DFT results

Pb$_2$CGe(11-20) slab (space group No. 160), t$_{film}$ = 4.0 Å by r²SCAN => electron affinity (EA) 4.0 eV
Mg$_2$Cd$_3$S$_2$Se$_3$(010) slab (space group No. 8), t$_{film}$ = 8.4 Å by HISS => electron affinity (EA) 3.6 eV
AsSBr (space group No. 11), 2D slab, 1L by r2SCAN+D3(BJ)-ATM => electron affinity (EA) 4.7 eV
Hf$_2$ZrS$_3$Se$_3$ (space group No. 157), 2D slab, 2-layer by r2SCAN+D3(BJ) (remark: doubtful) => electron affinity (EA) 5.1 eV
ScSH (space group P-6m2), (11-20) surface, 6.9 Å film by LDA => electron affinity (EA) 4.1 eV
AgSbS2 (space group P4mm), (100) surface, 5.5 Å film by PBEsol => electron affinity (EA) 4.2 eV
CaHgO$_2$(11-20) slab (space group No. 194), t$_{film}$ = 7.1 Å by r²SCAN => electron affinity (EA) 2.3 eV
BaCaCdAs2 (space group Cmc21), (100) surface, 4.4 Å film by r²SCAN => electron affinity (EA) 1.7 eV